compound  symmetry  case  functional  smallest nearest-neighbour separation between zirconium atoms [Å]  d_min(Zr–Al) [Å]  d_min(Zr–Ru) [Å]  smallest nearest-neighbour separation between aluminum atoms [Å]  d_min(Al–Ru) [Å]  smallest nearest-neighbour separation between ruthenium atoms [Å]
ruthenium monoaluminide  Pm-3m, #221  randomly distributed Zr_Al substitutional defects, 11.8 per 100 lattice sites, or 24% of the Al sites  DFT-PBEsol  3.07  2.92  2.58  2.91  2.53  2.81